| Formula | Symmetry | System | Theory | Remark | Energy barrier for dissociating gaseous H₂ on the surface from a machine learning force field (MLFF), with structures optimised by the same model [eV] | H₂ dissociation TS energy from a machine-learning potential on structures it optimized [eV] |
|---|---|---|---|---|---|---|
| Sr₃Ru₈O₁₈ | C2/m | (001)-oriented surface | PET-MAD, on structures that it relaxed and DFT didn't | on the O side of (001), next to O and Ru | 2.16 | 2.16 |